Computed values

Within r2SCAN+rVV10, polar orthorhombic HfO2 with Ce substituting for 6.25% of the cations ((001) thin film, in-plane biaxial strain 0%, one Hf30Ce2O64 quasirandom supercell, homogeneous ferroelectric switching with the path passing through the tetragonal polymorph) (remark: not checked against measurements) is found to have a ferroelectric switching barrier of 75.0 meV per formula unit, a reaction energy of polarization switching, E_final − E_initial, without dopant rearrangement of 3.3 meV per formula unit and a Psp (half the switching charge along c) of 51.6 μC/cm2.
Within HSE06 on r2SCAN+rVV10 geometries, polar orthorhombic Hf0.5Zr0.5O2 with Si substituting for 6.25% of the cations (Hf15Zr15Si2O64 SQS (one configuration), (111) film strained biaxially by 0%, collective polarization reversal with role reversal of polar and spacer layers) (remark: not checked against measurements; may be too low, as this method's own top may lie elsewhere; another path to the same state is lower) is found to have a ferroelectric switching barrier of 21.2 meV per formula unit.
Within LDA, wz-Ga0.75Sc0.25N with a cation-site B concentration of 2.08% (zero external stress, single Ga35Sc12BN48 SQS cell, lowest-lying free (unconstrained) switching path found, 48-f.u. cell) (remark: not checked against measurements) is found to have a ferroelectric switching barrier of 84.9 meV per formula unit.
Within LDA, Dy-doped polar orthorhombic Hf0.5Zr0.5O2 (Pca2₁) with Dy on 6.25% of cation sites and charge-compensating vacancies on 1.56% of O sites (σ = 0, Hf15Zr15Dy2O63 SQS (one configuration), homogeneous P reversal through P4_2/nmc) (remark: not checked against measurements) is found to have a ferroelectric switching barrier of 40.0 meV per formula unit, a reaction energy of polarization switching, E_final − E_initial, without dopant rearrangement of 15.8 meV per formula unit and a Psp (half the switching charge along c) of 51.3 μC/cm2.
the polar Pca2₁ phase of HfO2 with 6.25 cat.% V and N on 3.12% of anion sites (zero external stress, single Hf30V2O62N2 SQS cell, lowest-lying free (unconstrained) switching path found, 32-f.u. cell) was studied in LDA (remark: not checked against measurements; the saddle is unconfirmed), where its ferroelectric switching barrier equals 48.8 meV per formula unit.
Within LDA, (Ca, Si)-codoped w-GaN with Ca on 16.7% and Si on 16.7% of cation sites (zero external stress, single Ga32Ca8Si8N48 SQS cell, lowest-lying free (unconstrained) switching path found, 48-f.u. cell) (remark: not checked against measurements) is found to have a ferroelectric switching barrier of 85.1 meV per formula unit.
Ba-doped polar orthorhombic HfO2 (Pca2₁) with Ba on 3.12% of cation sites and charge-compensating vacancies on 1.56% of O sites ((111) thin film, in-plane biaxial strain -2%, one Hf31BaO63 quasirandom supercell, homogeneous ferroelectric switching with the path passing through the tetragonal polymorph) was studied in r2SCAN (remark: not checked against measurements; the tetragonal structure is no minimum here, so the path may pass by others), where its ferroelectric switching barrier equals 78.1 meV per formula unit, its reaction energy of polarization switching, E_final − E_initial, without dopant rearrangement equals 69.9 meV per formula unit and its Psp (half the switching charge along c) equals 50.5 μC/cm2.
Within PBEsol, wz-Al0.83Sc0.17N with a cation-site La concentration of 12.5% (zero external stress, single Al34Sc8La6N48 SQS cell, lowest-lying free (unconstrained) switching path found, 48-f.u. cell) (remark: not checked against measurements) is found to have a ferroelectric switching barrier of 24.7 meV per formula unit.
Within LDA, polar orthorhombic (Pca21) Hf0.5Zr0.5O2 with Er on 6.25% of the cation sites and compensating vacancies on 1.56% of the O sites (stress-free, one quasi-random Hf15Zr15Er2O63 cell, uniform polarization reversal with oxygen crossing the cation planes, through Pbcm) (remark: not checked against measurements) is found to have a ferroelectric switching barrier of 147.0 meV per formula unit, a reaction energy of polarization switching, E_final − E_initial, without dopant rearrangement of 3.0 meV per formula unit and a Psp (half the switching charge along c) of 66.3 μC/cm2.
W-substituted orthorhombic Pca2_1 Hf0.5Zr0.5O2 (W on 12.5% of cation sites) compensated by vacancies on 6.25% of cation sites (zero stress, single Zr14Hf12W4O64 SQS cell, homogeneous polarization switching with polar and spacer layers interchanged) was studied in r2SCAN+rVV10 (remark: not checked against measurements; the polar phase is strongly distorted), where its ferroelectric switching barrier equals 52.7 meV per formula unit, its reaction energy of polarization switching, E_final − E_initial, without dopant rearrangement equals 41.4 meV per formula unit and its Psp (half the switching charge along c) equals 42.0 μC/cm2.
wurtzite GaN with Yb on 33.3% of the cation sites (stress-free, one quasi-random Ga32Yb16N48 cell, lowest unconstrained path found for polarization reversal in 48 formula units) was studied in HSE06 on r2SCAN+rVV10 geometries (remark: not checked against measurements), where its ferroelectric switching barrier equals 59.4 meV per formula unit.
Within r2SCAN+rVV10, Al-doped polar orthorhombic Hf0.5Zr0.5O2 (Pca2₁) with Al on 6.25% of cation sites and charge-compensating vacancies on 1.56% of O sites ((111) layer under equibiaxial strain of +1%, one Hf15Zr15Al2O63 special quasi-random cell, domain-wall-free switching through Pbcm with oxygen displaced across the cation layers) (remark: not checked against measurements) is found to have a ferroelectric switching barrier of 153.9 meV per formula unit, a reaction energy of polarization switching, E_final − E_initial, without dopant rearrangement of 14.4 meV per formula unit, a Psp (half the switching charge along c) of 74.5 μC/cm2 and a spontaneous polarization Ps perpendicular to the film plane of 42.9 μC/cm2.